With RPBE//rev-vdW-DF2, we obtain for the reaction Rh(acac)(CO)* → Rh(CO)* + acac* on Si-terminated MnP-type RhSi(011) (axes b < a < c) (acac: acetylacetonate) (remark: this method puts whole depositions too far uphill) a ΔE of reaction with adsorbates at infinite separation of 0.43 eV.